Cd3MgS4 (space group R3m) (under uniaxial strain of +2.4% in the [0001] direction) was studied in GGA-PBEsol (remark: doubtful: the differences between the cells may be largely numerical noise or rounding), where its me* equals 0.15 mₑ. InScO3 (space group C2/m) was studied in GGA-PBE, where its me* equals 0.42 mₑ.